Simulation summary

DFT-r2SCAN gives the point defect O_S in 2H-moly disulfide [P6₃/mmc] (2H phase, experimental lattice constants, charge state 0, C_3v symmetry) a ⟨d(O–Mo)⟩ over 3 Mo neighbors of the defect O of 2.064 angstrom and a net μ_spin of 0 μ_B.